Simulation summary

| Crystal | Space group | System | Theory | Result |
|---|---|---|---|---|
| ordered Ta0.5Nb0.5B | Amm2 | - | DFT (PBEsol) | longest distance from Nb to its first shell of neighbours 2.557 Å |
| NbZrTi2Si4 | Pmmm | uniaxial [001] strain of +2.4% | DFT (PBEsol) | longest distance from Nb to its first shell of neighbours 3.009 Å; mean transverse strain -0.986 % |